Calculated properties

An O atom (neighbours Ga at 1.87 Å (which has 3 O), Zn at 2.04 Å (4 O), In at 2.18 Å (5 O), In at 2.29 Å (6 O); 3.25 Å from the defect) at an O vacancy (charge 0; the missing O was bonded to 1 In and 2 Ga; nearest metals Ga at 1.7 Å, In at 2.0 Å, Ga at 2.1 Å, Ga at 3.0 Å and Zn at 3.3 Å) in amorphous InGaZnO4 (cooled at 270 K/ps) was studied in r2SCAN with half a core hole (remark: such values missed their lab check; a learned potential made the glass), where its shift in the O K-edge absorption threshold with respect to the same atom without the defect equals -0.81 eV and its shift in the center of gravity of the O K-edge absorption relative to the same atom without the defect equals 0.16 eV.

a polar tetragonal (P4mm) BaTiO3(001) slab between the (001) faces of two short-circuited palladium electrodes (17 cation planes thick, ending in BaO, fcc Pd strained to fit the film, abrupt single-domain model, planes counted from the interface that the polarization points away from) was studied in r2SCAN+rVV10 (remark: not checked against measurements), where its out-of-plane polar cation–anion displacement δz in cation plane 1 equals 0.25 Å, its out-of-plane polar cation–anion displacement δz in cation plane 2 equals 0.09 Å, its out-of-plane polar cation–anion displacement δz in cation plane 3 equals 0.13 Å, its out-of-plane polar cation–anion displacement δz in cation plane 4 equals 0.12 Å, its out-of-plane polar cation–anion displacement δz in cation plane 5 equals 0.11 Å and its out-of-plane polar cation–anion displacement δz in cation plane 6 equals 0.13 Å.

The etch step (*Si)3SiF + HF(g) + H2O(g) → (*Si)2SiF2 + *SiH + H2O(g) (HF breaking the Si-Si back bond, with H2O as the proton's relay) on H-terminated Si(111) with one H per top-layer Si atom (1.15 nm² cell) was studied in transition-state theory on RPBE//r2SCAN+rVV10 (remark: r2SCAN+rVV10 missed its lab check on barriers; a lower path may exist; other bonds change too), where its log10 of the rate constant (s⁻¹) from the adsorbed state at 25 °C equals -25.0 and its log10 of the rate constant (s⁻¹) from the adsorbed state at 250 °C equals -9.6.

Within r2SCAN+rVV10, the reaction Hf(NMe2)4 → Hf(NMe2)3* + NMe2* (dissociative adsorption) on Ir(111) clean surface (1.02 nm² cell) (remark: crowded by its periodic images; the saddle covers only a later part of the step) is found to have a net charge of the reacting Ir atom from Bader analysis of the transition state of 0.21 e, a net charge of the reacting Hf atom from Bader analysis of the transition state of 2.25 e and a net charge of the reacting N atom from Bader analysis of the transition state of -1.03 e.

Within transition-state theory on ωB97M-V//r2SCAN+rVV10, pentakis(dimethylamido)tantalum adsorbed on amorphous Si3N4 film surface with NH2 and NH site densities of 4.3 and 4.3 nm⁻², respectively (1.16 nm² cell) (remark: not checked against measurements; one patch of a glass that a learned potential made; the slab has a lower form) is found to have an Arrhenius Ea for molecular desorption at 250 °C of 1.09 eV, a log10[k_des,mol (s⁻¹)] at 150 °C of 5.9, a log10[k_des,mol (s⁻¹)] at 250 °C of 8.5, a log10[k_des,mol (s⁻¹)] at 350 °C of 10.1 and a log10[k_des,mol (s⁻¹)] at 450 °C of 11.3.

A Ga atom (neighbours O at 1.87, 1.87 and 1.89 Å; nearest metal Ga at 3.19 Å; 1.9 Å from the defect) with the most spin in its sphere at an O vacancy (charge +1; the missing O was bonded to 1 In and 3 Ga; nearest metals Ga at 1.9 Å, Ga at 2.2 Å, Ga at 2.3 Å, In at 2.5 Å and Ga at 3.4 Å) in amorphous In-Ga mixed oxide with a molar In-to-Ga ratio of 1:5 was studied in HSE06 on r2SCAN geometries (remark: not checked against measurements; a learned potential made the glass; this method's Ga and In couplings were 30 to 70% too small in two measured radicals; the isotropic part lacks core polarization; this form is never the stable one in HSE06), where its ⁶⁹Ga isotropic hyperfine coupling constant equals 2213 MHz, its smallest-magnitude ⁶⁹Ga A-tensor principal value equals 2156 MHz, its intermediate-magnitude principal value of the ⁶⁹Ga hyperfine tensor equals 2158 MHz and its principal value of A(⁶⁹Ga) with the largest magnitude equals 2325 MHz.

An In atom (bonded to 6 O at 2.11 to 2.40 Å) in amorphous In-Zn oxide (In:Zn = 1:1) (defect-free, quenched sample 1) was studied in r2SCAN with semicore states (remark: such values missed their lab check, which had only other elements; a learned potential made the glass), where its QCC C_Q for In-115 equals 197 MHz.

An O atom (bonded to 1 In and 3 Zn; 2.66 Å from the defect) at an O vacancy holding one H (charge +1; as H on metal; the missing O was bonded to 1 In and 3 Zn; nearest metals In at 2.0 Å, Zn at 2.1 Å, Zn at 2.2 Å, Zn at 2.7 Å and Zn at 3.2 Å) in amorphous In-Ga-Zn oxide (In:Ga:Zn = 3:1:1) was studied in r2SCAN meta-GGA (remark: not checked against measurements; a learned potential made the glass; without the cell's charged background, about 0.2 eV higher per unit of positive charge; with the core hole its sign may differ), where its ΔEB(O 1s, initial state) with respect to the pristine-film O average equals 0.22 eV and its O 1s binding energy shift in the initial-state approximation, relative to the same atom without the defect equals 0.40 eV.

Within r2SCAN on r2SCAN+rVV10 geometries, As-for-N substitution at the (10-10) 180° domain wall of wurtzite-structure GaN (the zigzag inversion boundary IDB*, charge 0, one defect per 99 Å² of wall, wall moving held flat) (remark: not checked against measurements) is found to have an Ea for the wall step through the defect, easier direction of 3.498 eV, an energy barrier for the DW to step through the point defect, hard direction of motion of 3.569 eV, a highest overall energy barrier for domain-wall motion past the defect in the easier direction of 3.683 eV, a ΔE_barrier for the DW to pass the defect, overall, harder direction of 3.708 eV and an energy barrier for moving the defect-free domain wall over the same wall area of 3.418 eV.

yttrium-doped HfO2 in the polar Pca2_1 phase, Y on 6.25% of cation sites with compensating V_O on 1.56% of O sites ((111) film at +3% biaxial strain, one quasi-random Hf30Y2O63 cell, single domain, axis 1 the long one and 3 along the polarization as counted from fluorite) was studied in DFT-LDA (remark: not checked against measurements), where its elastic stiffness constant C44 equals 77 GPa, its elastic stiffness constant C55 equals 46 GPa and its elastic stiffness constant C66 equals 89 GPa.

Within rev-vdW-DF2, the reaction Ti(CH3CH(CH2)CH3)I3* → Ti(CH3C(CH2)CH3)I3* + H* on Al-terminated γ-TiAl(110) (remark: this method puts whole depositions too far uphill) is found to have a reaction energy relative to isolated adsorbed species, without coadsorbate interactions of 0.16 eV.

LuAuAl in P-62m (r2SCAN structure) was studied in r2SCAN+SOC, where its ⟨vF⟩ equals 5.17 ×10⁵ m/s.

A N interstitial in monoclinic HfO2 (net spin 0 μB at charge +1 and 1 μB at charge 0, in a metastable form at charge 0) was studied in HISS (remark: depends on the cell's size; the carrier changes its orbital on the way; from an extrapolated curve; such barriers missed their lab check, and real ones can be far lower), where its classical thermal barrier for electron capture from the 1D configuration-coordinate model, starting charge state +1 equals 0.11 eV and its Eb (Marcus), electron capture, q = +1 equals 0.13 eV.

The reaction Si-C + H2O → Si-OH + H-C of one molecule with one Si-C bond in amorphous silicon oxycarbide with 9% C and no H (modelled as Si42C10O64) (at one 1.87 Å bond picked as typical, with the attacked Si bonded to 2 O and 2 C, and the leaving C to 4 Si at angles of 101°, 105° and 127° to the bond) was studied in r2SCAN on r2SCAN+rVV10 geometries (remark: not checked against measurements; the glass is a bond-switching model), where its reactant complex energy with respect to the isolated molecule and the empty glass equals 0.23 eV.

A Zn atom (bonded to 4 O; 3.83 Å from the defect) at an O vacancy holding one H (charge -1; as H on metal; the missing O was bonded to 3 Ga; nearest metals In at 1.6 Å, Zn at 1.7 Å, In at 2.6 Å, Ga at 2.7 Å and Zn at 3.9 Å) in amorphous indium gallium zinc oxide with an atomic ratio of In:Ga:Zn = 1:2:1 was studied in LAK on r2SCAN geometries (remark: such values missed their lab check; a learned potential made the glass; metals trap two of the electrons, and in HSE06 such forms are almost never as stable as charge +1), where its ⁶⁷Zn quadrupolar coupling constant C_Q equals -27.4 MHz.

Within r2SCAN meta-GGA, a substitutional P impurity at the O site in MgO in Fm-3m (net spin 2 μB at charge +1 and 1 μB at charge 0) (remark: the carrier changes its orbital on the way; from an extrapolated curve; such barriers missed their lab check, and real ones can be far lower) is found to have a classical thermal barrier for electron capture from the 1D configuration-coordinate model, starting charge state +1 of 2.47 eV and a hole capture barrier Eb (classical, CCD, initial charge state q = 0) of 0.09 eV.

Within r2SCAN on HSE06 geometries, the H–F complex (H_i–F_O) in quartz (SiO2) in P3221 (charge -1, spin 1/2, about C1 symmetry, nucleus: O with 2 Si at 1.60 to 1.66 Å, 1.66 Å from the atom with the most spin) (remark: this charge is never the stable one) is found to have a ¹⁷O NQCC of -4.52 MHz and a Voronoi spin population of the atom of 0.088 electrons.

the gas-phase dissociative electron attachment e⁻ + MoOF3 → MoOF2⁻ + F was studied in B2GP-PLYP-D3(BJ)//ωB97X-D3(BJ) (remark: not checked against measurements), where its thermochemical onset at 0 K equals 3.01 eV.

ZrSi2-type HfSi2 ((100) top surface, current along [001], single crystal with fully diffuse surfaces) was studied in r2SCAN + a Boltzmann size-effect model (remark: not checked against measurements; its bulk resistivity comes from a calculation that missed its lab check), where its film resistivity ρ at t = 5 nm, T = 295 K equals 28.5 μΩ-cm, its film resistivity ρ at t = 10 nm, T = 295 K equals 20.7 μΩ-cm and its film resistivity ρ at t = 20 nm, T = 295 K equals 16.3 μΩ-cm.

gaseous Ru(O)H⁻ (triplet, anion of: hydridooxoruthenium) was studied in PBE0-D3(BJ)//ωB97X-D3(BJ) (remark: the singlet is spin-contaminated, so the true gap is probably about twice this; a ground state's spin is unsure), where its Eel(S = 0) − Eel(S = 1) equals 0.25 eV.

polar orthorhombic (Pca21) Hf0.5Zr0.5O2 with Ge on 6.25% of the cation sites ((001) film at 0% biaxial strain, one quasi-random Hf15Zr15Ge2O64 cell, uniform polarization reversal through the tetragonal structure) was studied in r2SCAN meta-GGA (remark: the same calculation in r2SCAN+rVV10 missed its lab check; the tetragonal structure is distorted; real films switch at far lower fields), where its homogeneous-switching coercive field from the path's steepest slope, forward equals 8.1 MV/cm and its intrinsic Ec from the steepest slope of the path (backward) equals 9.0 MV/cm.

the Σ3 (112)[1-10] symmetric tilt grain boundary in bcc Fe was studied in r2SCAN meta-GGA (remark: r2SCAN probably overstates its magnetism), where its radius of the largest sphere that contains no nucleus equals 1.66 Å.

a lone Rh adatom at a B-type step edge on the Rh(111) surface was studied in transition-state theory on PBEsol (remark: the same calculation in r2SCAN+rVV10 missed its lab check on barriers), where its terrace hopping rate per path at 25 °C equals 9.8e+08 s⁻¹, its terrace hopping rate per path at 100 °C equals 4.6e+09 s⁻¹, its terrace hopping rate per path at 250 °C equals 2.7e+10 s⁻¹ and its terrace hopping rate per path at 400 °C equals 7.1e+10 s⁻¹.

RuF3* on Al-terminated RuAl(100) was studied in rev-vdW-DF2 (remark: some starts fell apart, so it may be short-lived), where its change in zero-point energy upon adsorption equals 0.06 eV, its Bader charge on the adsorbate (net) equals -2.62 e, its ΔΦ_ads at an area of 1.07 nm² per adsorbate equals 1.81 eV and its highest harmonic vibrational frequency of the adsorbate equals 580 cm⁻¹.

Within HSE06 hybrid DFT, a regular Si-Si bond with added 2 H near the interface of Si4O5N2 on Si(001) (1.0 Å into the Si from interface 1) (remark: one site in one model) is found to have a total spin magnetic moment (q = 0) of 0.00 μB.

polar orthorhombic (Pca21) ZrO2 with Lu on 3.12% of the cation sites and Ta on 3.12% of the cation sites (stress-free, one quasi-random Zr30LuTaO64 cell, uniform polarization reversal with the polar and spacer layers swapping roles) was studied in HSE06 on r2SCAN+rVV10 geometries (remark: the band's highest image may be no saddle; another path to the same state is lower), where its theoretical band gap (at the transition state) equals 5.88 eV.

a regular Si-O bond near the interface of nitrided SiO2 on 4H-SiC(11-20) (0.7 Å into the amorphous SiO2 from interface 1, total charge 0, reaction: Si-O + HF → Si-F + H-O) was studied in HSE06 hybrid DFT (remark: one path at one site in one model; an end point may not be fully relaxed; not checked against measurements), where its initial-state energy on the reaction path, measured from the bare neutral site and isolated HF equals 0.17 eV and its energy at the top of the minimum-energy path relative to the unreacted neutral site and isolated HF equals 1.28 eV.

the gas-phase reaction Zn(NMe2)(OiPr) → Zn(NMe2) + OiPr was studied in a collision-limit estimate on ωB97M(2)//PBE0-D3(BJ) (remark: not checked against measurements), where its log10 of an upper bound on the high-pressure rate constant in s⁻¹ at 200 °C equals -22.1, its log10 of an upper bound on the high-pressure rate constant in s⁻¹ at 300 °C equals -14.8 and its log10 of an upper bound on the high-pressure rate constant in s⁻¹ at 400 °C equals -9.7.

Within rev-vdW-DF2//r2SCAN+rVV10, the reaction Ru(tmm)(CO)3 → C7H5O3Ru* + H* (by C-H scission; Ru(tmm)(CO)3 = tricarbonyl(trimethylenemethane)ruthenium) at a full inhibitor layer of ethanol (bound by EtOH → C2H5O* + ½ H2; 4.2 per nm²), less one molecule per cell, on bare Pt(111) (1.67 nm² cell) (remark: not checked against measurements) is found to have a transition-state energy relative to the separated reactants of 0.73 eV, a ΔE‡ (from the adsorbed state) of 1.29 eV, an ETS(inhibited) − ETS(uninhibited), each at its best site of 3.05 eV and a reaction energy from the separated reactants to the adsorbed products of 0.29 eV.

Within r2SCAN+SOC + Boltzmann transport with a constant mean free path, CaPdPb in P-62m (r2SCAN structure) (remark: not checked against measurements) is found to have a three-axis average of the transverse orbital MR at a field-mean free path product of 100 T nm of 1.1 %, a three-axis average of the transverse orbital MR at a field-mean free path product of 1000 T nm of 30 %, a longitudinal Lorentz-force magnetoresistance Δρ/ρ0 (three-axis mean, B × mean free path = 100 T nm) of 0.33 % and a longitudinal Lorentz-force magnetoresistance Δρ/ρ0 (three-axis mean, B × mean free path = 1000 T nm) of 7.1 %.

the decomposition SiH3Cl* → SiH2Cl* + H* over MnP-structured RhSi (011), Si termination, axes b < a < c was studied in RPBE//rev-vdW-DF2, where its intrinsic activation energy of the surface step, from the adsorbed reactant equals 0.17 eV and its transition-state energy relative to the gas-phase reactant equals 0.25 eV.

layered hexagonal AlN doped with 8.33 cat% In, held flat (clamped to the wurtzite phase's (0001) plane at +3% biaxial strain, one quasi-random Al44In4N48 cell) was studied in r2SCAN+rVV10 (remark: the same calculation in HSE06 missed its lab check), where its theoretical band gap (counting any defect levels) equals 3.35 eV.